Calculated properties

- Mo1 Ru1 Ti3 (space group Cmcm): DFT-r2SCAN N_3d(EF) of Ti in states/(eV·Ti atom) 0.71, N_4d(EF) of Mo in states/(eV·Mo atom) 0.86, N_4d(EF) of Ru in states/(eV·Ru atom) 0.47
- Ca1 Ga2 Pt1 (space group Cmcm): DFT-r2SCAN EFG Vzz (Ca) 3.00 ×10²¹ V/m², Ca quadrupolar asymmetry parameter ηQ 0.94, absolute value of eQV_zz/h at the calcium nucleus 2.96 MHz, highest Ca NQR frequency 0.575 MHz, EFG Vzz (Ga) 5.93 ×10²¹ V/m², Ga quadrupolar asymmetry parameter ηQ 0.07
- Br4 Ce1 Tl1 (space group C2/c): r2SCAN+U electron effective mass for density of states calculations 16 m₀, effective density of states in the conduction band at 300 K 1.6e+21 cm⁻³, energy offset of the next same-spin conduction band 0.00 eV, absolute energy difference between the majority- and minority-spin conduction band edges 0.87 eV, m*_DOS,h 25 m₀, effective valence band density of states (300 K) 3.1e+21 cm⁻³
- LaGaGe2O7 (space group P21/c): DFT-r2SCAN EFG Vzz (La) 3.35 ×10²¹ V/m², La quadrupolar asymmetry parameter ηQ 0.57, absolute value of eQV_zz/h at the lanthanum nucleus 16.7 MHz, highest La NQR frequency 3.45 MHz, EFG Vzz (Ga) -4.48 ×10²¹ V/m², Ga quadrupolar asymmetry parameter ηQ 0.84
- La6 P1 Sb2 Se3 (space group C2/m): r2SCAN+rVV10 density of states at the Fermi level with spin-orbit coupling 0.39 per eV per atom
- Ir1 Ni1 Ru1 Ta1 (space group Pmmm): DFT-r2SCAN formation energy -0.46 eV per atom
- Hg1 Te8 V4 (space group F-43m): r2SCAN+rVV10 unscreened plasma frequency 0.75 eV, Fermi-surface rms average of vF 1.38 ×10⁵ m/s, product of resistivity and mean free path 206 ×10⁻¹⁶ Ω m², spin polarisation of the current -91 %
- BaAgTe2 (space group P4/nmm): r2SCAN+rVV10 position of the reflectivity dip 640 nm, reflectance at the dip 13 %
- iridium disulfide (space group C2/m), 193Ir nuclear gamma resonance (NGR) spectrum: DFT-r2SCAN mean IS (vs. metallic Ir) -0.37 mm/s
- Br2 Cl6 Cr1 Sn3 (space group C2/m): r2SCAN+U+rVV10 distance to the convex hull 89 meV/atom, ρ 3.73 g/cm³, SOC-corrected formation energy -1.025 eV per atom
- TiFeNiIr (space group Pmmm): DFT-r2SCAN bulk modulus 212 GPa
- dicalcium manganate (space group Cmce): r2SCAN+U band-gap shift per unit pressure 30.4 meV/GPa, calculated band gap volume deformation potential -4.75 eV, calculated derivative of the smallest direct gap with respect to ln V -4.75 eV, logarithmic derivative of the magnetic moment with respect to volume 0.44, incompressibility K 156 GPa
- Re2P5 (space group P-1): r2SCAN shifted to the HSE06 gap calculated optical absorption onset relative to Eg 0.40 eV, direct absorption onset at α = 10 μm⁻¹ 1.97 eV, 589 nm absorption coefficient due to k-conserving transitions 11 per μm, ideal solar cell efficiency η (thickness L = 0.5 μm, direct absorption) 24.1 %
- Y3RhPt2AlSn2 (space group Amm2): DFT-r2SCAN unscreened plasma frequency 3.77 eV, Fermi-surface rms average of vF 4.96 ×10⁵ m/s, product of resistivity and mean free path 18.3 ×10⁻¹⁶ Ω m², lowest Drude plasma frequency 2.82 eV, maximum Drude plasma frequency 5.16 eV, ρλ product along the best axis 9.97 ×10⁻¹⁶ Ω m²
- Ti3Te2Se2 (space group C2/m): DFT-r2SCAN average QTAIM atomic volume of Ti 11.3 Å³, average QTAIM atomic volume of Te 33.7 Å³, average QTAIM atomic volume of Se 29.1 Å³
- La5 N1 Sn2 Te1 (space group P4/mmm): r2SCAN+rVV10 formation energy -1.23 eV per atom
- Al1 Ba1 Ga1 Pd1 (space group R3m): DFT-r2SCAN average Bader charge of Ba 1.16 e, average Bader charge of Pd -1.83 e, average Bader charge of Ga -0.39 e, average Bader charge of Al 1.05 e
- Br1 Sb1 Sr1 (space group P2_1/m): DFT-HSE06 calculated band gap Eg 0.00 eV
- Pd2 Rb1 Te3 (space group R-3m): r2SCAN+rVV10 formation energy -0.61 eV per atom
- darapskite (Na3(NO3)(SO4)·H2O): r2SCAN+rVV10 average volume per atom 11.9 Å3/atom
- PrMg2Cu9 (space group P63/mmc): DFT-r2SCAN shortest Cu–Cu distance 2.44 angstrom, NN Mg–Cu separation 2.85 angstrom, NN Pr–Cu separation 2.90 angstrom
- Ca6Mg2O (space group Fm-3m): DFT-r2SCAN average volume per atom 29.8 Å3/atom
- As1 O6 Pt1 Sr1 (space group P312): DFT-r2SCAN volume-normalized absorption cross section of a small nanosphere in water (400–700 nm) 4.1 μm²/μm³, volume-normalized absorption cross section of a small nanosphere in water (700–1350 nm) 5.1 μm²/μm³
- Pd5AuSi (space group P4/mmm): DFT-r2SCAN volume-normalized absorption cross section of a small nanosphere in water (400–700 nm) 19 μm²/μm³, volume-normalized absorption cross section of a small nanosphere in water (700–1350 nm) 5.2 μm²/μm³
- Mn2CrVSe6 (space group R3): DFT-r2SCAN (remark: metallic, and in good metals electrons carry most of the heat) ratio of bulk modulus to shear modulus 2.31, longitudinal elastic wave velocity (vl) 4.69 km s⁻¹, speed of sound (transverse waves) 2.46 km s⁻¹, average speed of sound 2.75 km s⁻¹, Debye temperature (ΘD) 299 K, theoretical minimum κL 0.71 W/mK
- Mo8 Ta1 W3 (space group Immm): DFT-r2SCAN Re(ε) at 633 nm -0.47, imaginary permittivity ε″ at 633 nm 27
- Cs1 Np1 Pd1 Te3 (space group P2_1/m): r2SCAN+rVV10 NN Pd–Te separation 2.64 angstrom, NN Np–Te separation 3.05 angstrom, NN Cs–Te separation 3.80 angstrom
- LaCuW2O8 (space group P-1): DFT-r2SCAN 5d-projected electron count per La site in the occupied bands 1.0, mean energy of the filled lanthanum 5d states measured from the valence band edge -5.30 eV, 4f-projected electron count per La site in the occupied bands 0.2, mean energy of the filled lanthanum 4f states measured from the valence band edge -4.22 eV, 3d-projected electron count per Cu site in the occupied bands 9.7, mean energy of the filled copper 3d states measured from the valence band edge -0.85 eV
- Ni1 Pt4 Sc5 (space group P4/mmm): DFT-r2SCAN 450 nm reflectance 24 %, 550 nm reflectance 49 %, 633 nm reflectance 60 %, 650 nm reflectance 62 %
- Al1 Fe3 Mn1 (space group P2_1/c): DFT-r2SCAN N_3d(EF) of Mn in states/(eV·Mn atom) 0.55, N_3d(EF) of Fe in states/(eV·Fe atom) 0.54, N_3p(EF) of Al in states/(eV·Al atom) 0.23
- Fe1 Li2 O8 W2 (space group P-1): r2SCAN+U electron mass 2° off the c-axis 4.1 m₀, conduction-band effective mass at 21° to the b direction 6.7 m₀, CB effective mass me* at 5° from the a* direction 34 m₀
- Ag2 Ca2 Sn2 Sr1 (space group R-3m): DFT-r2SCAN calculated band gap with SOC 0.00 eV